First-principles data

Calculations on Cr2AlB (P63/mmc, #194) with LDA yield an atomic volume of 11 Å^3/atom.